Computed values

Formula & Space group & System & Theory & Remark & Result \\
\hline
Cu2HgSnS4 & Aem2 & - & SevenNet-l3i5 (machine-learned potential) & - & mean atomic volume 22.2 Å^3/atom \\
Ni1 O4 Y2 & I4/mmm, #139 & - & HISS & - & mean atomic volume 11.8 Å^3/atom \\
delafossite silver indium oxide & - & - & BLYP+D3 & doubtful & reciprocal of the direction-averaged inverse hole effective mass 1.203 m0 \\
As2 Ba3 Bi1 Na3 & P$\bar{6}$2m, #189 & 4.5 GPa & BEEF-vdW & - & conduction-band effective mass 0.25 m0 \\
Np1 Pt1 & Cmcm, #63 & under biaxial strain of +1% in the (001) plane & optB88-vdW+SOC & - & magnetization M 1.71 μ_B/atom \\
NbNi3 & R-3m & - & GGA-PBEsol & doubtful: the average over energy may be far from the value at the Fermi level itself, and can even change the other way & DOS near E$_F$ (about ±0.4 eV) 0.831 states/eV per atom \\
Cu1 Ga2 Zn1 & Cmcm, #63 & (010)-plane biaxial strain: -3%, cell clamped out of plane & HSE12+SOC & - & DOS near E$_F$ (about ±0.2 eV) 0.219 states/eV per atom; strain energy E$_s$ 17.34 meV atom⁻¹; average in-plane normal stress (+ tensile, − compressive) -6.016 GPa \\
Al1 Co3 Ru1 Ti3 & C222$_1$, #20 & sheared by +2.25% between the [100] and [010] axes & GGA-PBEsol & - & magnetization M 0.21 μ_B/atom \\